{"compound": "gallium nitride", "system": "Cu substituting for Ga (Cu_Ga), charge +1, spin 3/2, about C3v symmetry, nucleus: Ga with 4 N at 1.93 to 1.98 Å, 3.2 Å from the atom with the most spin, mean of 3 alike", "method": "r²SCAN on HSE06 geometries", "nuclear quadrupole coupling constant (NQCC) of gallium-69 [MHz]": 11.1, "spin-up minus spin-down electron count in the atom's Voronoi cell [electrons]": 0.001}